DFT results

## α-cristobalite SiO2(101) with 4.9 single silanols per nm², band of the symmetric C-H stretch of CH3 bonded to C (6 modes per cell) at the reacting site after the step O-H* + Mo(NtBu)2(NMe2)2 → O-Mo(NtBu)2(NMe2)* + HNMe2, 1.6 nm² cell
rev-vdW-DF2 results
remark: such values missed their lab check in r2SCAN+rVV10; the product may have lower forms
intensity-weighted mean harmonic frequency: 2941 cm^-1

## Si(110) with adsorbed H covering the rest of the surface, band of the symmetric Si-Cl stretch of Cl bonded to Si (mixed with the Si-Si stretch of SiH bonded to two Cl and Si; one mode per cell) at the reacting site after the step SiHCl3(g) → SiHCl2* + Cl* (at two bonded surface atoms (bare Si and bare Si)), lateral cell size 1.3 nm²
r2SCAN+rVV10 results
remark: the product may have lower forms
band position (harmonic approximation): 531 cm^-1
harmonic band position after H → D exchange: 515 cm^-1